Calculated properties

Compound & Space group & Case & Theory & Distance from Se to Si (the 3 nearest Si) [Å] & Stretching force constant between Se and Si (the 3 nearest Si) [eV/Å²] & Distance from Se to Si (the 4th nearest Si) [Å] & Stretching force constant between Se and Si (the 4th nearest Si) [eV/Å²] \\
\hline
4H-SiC & P63mc & Se on C's site, 4H polytype, hexagonal (h) C site, charge +2 & DFT-r2SCAN & 2.24 & 10.9 & 2.26 & 10.1 \\